Simulation summary

## Y$_{8}$ZnP$_{3}$Te$_{4}$ [R$\bar{3}$m, #166], neutral P interstitial, 32-atom simulation cell
HSE06 hybrid DFT results
electronic density of states near the Fermi level (within about 0.4 eV): 0.340 states/eV per atom

## K2SO3 [P-3m1], N substituting for O, 1 in 18
r2SCAN meta-GGA results
remark: doubtful: it includes the strain energy of another functional's geometry
substitution energy: 4.39 eV

## F3 Li2 Rb1 (100) [No. 71], 9.6 Å thick layer
r2SCAN meta-GGA results
E$_{vac}$ − E$_{VBM}$: 7.17 eV

## (10$\bar{1}$0)-oriented KFeMo$_{2}$O$_{8}$ surface [P$\bar{3}$m1, #164], 14.8 Å thick
r2SCAN meta-GGA results
remark: doubtful: two programs disagree under PBEsol
magnetic moment per atom: 0.42 μB per atom

## Sc$_{3}$NiZn$_{2}$ [C2/m, #12], Pt-on-Ni substitution, 1 of 4 replaced
optB88-vdW results
electronic density of states near the Fermi level (within about 0.4 eV): 0.754 states/eV per atom

## CsTiTe2 [C2/c]
DFT (PBEsol) results
volume per atom: 39.7 Å³ per atom

## NiPtSi$_{4}$ [P4/mmm, #123]
TM results
electronic density of states near the Fermi level (within about 0.4 eV): 0.310 states/eV per atom
ΔE$_{mix}$ vs. Fm$\bar{3}$m NiSi$_{2}$ and Fm$\bar{3}$m PtSi$_{2}$: 25.16 meV per atom

## TaCo$_{2}$Al [Fm$\bar{3}$m, #225], Pd-on-Ta substitution, 1 of 8 replaced
HSE06 hybrid DFT results
electronic density of states near the Fermi level (within about 0.4 eV): 0.223 states/eV per atom
electron spin polarization in an energy window around E$_{F}$: 34.27 %
net spin magnetisation per cell: 17 μ_B
largest single-site spin moment (m$_{max}$): 1.458 μ_B

## Cu2NiAsS4 [I-42m], (100) surface, 10.4 Å film
DFT (PBEsol) results
WF: 5.12 eV

## MgLa$_{2}$Co$_{2}$ [P4/mbm, #127], Rh-on-Co substitution, 1 of 12 replaced
DFT (PBEsol) results
remark: doubtful
electronic density of states near the Fermi level (within about 0.4 eV): 1.151 states/eV per atom
electron spin polarization in an energy window around E$_{F}$: -3.63 %
net spin magnetisation per cell: 0.639 μ_B
largest single-site spin moment (m$_{max}$): 0.571 μ_B

## (11$\bar{2}$0)-oriented YNi$_{2}$In surface [R$\bar{3}$m, #166], 8.8 Å thick
DFT (PBEsol) results
theoretical E$_{g}$: 0.00 eV

## Ta2Nb2TiC5 [R3m], Hf substituting for Nb (site 2 of 2), 1 in 8
DFT-LDA results
electronic density of states near the Fermi level (within about 0.4 eV): 0.327 states/eV per atom

## Mg$_{2}$PtSn [P4/mmm, #123]
HSE06 hybrid DFT results
electronic density of states near the Fermi level (within about 0.4 eV): 0.278 states/eV per atom

## ordered Mg$_{0.5}$Hg$_{0.5}$S [Cm, #8]
mBEEF results
ΔE$_{f}$: -0.89 eV/atom

## Hf$_{3}$Ru$_{4}$Ge [Pmmm, #47], As-on-Ge substitution, 1 of 4 replaced
r2SCAN meta-GGA results
unit-cell parameter a: 3.239 Å
b-axis length: 4.450 Å
c lattice constant: 8.915 Å
average of the 14 shortest interatomic distances from the doping site: 2.905 Å
change in cell volume per atom: 0.251 %

## Sn$_{2}$GeTe$_{4}$ [P$\bar{1}$, #2], neutral Te vacancy defect (5-fold site), 35-atom simulation cell
HSE06 hybrid DFT results
electronic density of states near the Fermi level (within about 0.4 eV): 0.327 states/eV per atom